Computed values

| formula | symmetry | case | method | remark | result |
|---|---|---|---|---|---|
| Pt2Co | C2/m | - | HISS | - | magnetic moment per atom 1.02 Bohr magnetons per atom |
| GaAl3AsSb3 | Amm2 | - | rev-vdW-DF2 | - | theoretical E_gap 0.00 eV |
| Ru3Nb2La | P4/mmm | under biaxial strain of +0.8% in the (100) plane | r2SCAN | - | cell parameter along the c axis 10.84 angstrom; D_calc 9.547 g/cm³; mean NN distance 2.739 angstrom; shortest Ru–X distance (X in the first shell) 2.620 angstrom; first-shell Ru bond distance (max.) 3.193 angstrom; strain perpendicular to the (100) plane -0.423 % |
| ordered Sr0.5Ca0.5HfO3 | Pmc2_1 | - | PBEsol | without LO-TO splitting | highest optical phonon frequency at Γ 789 cm^-1 |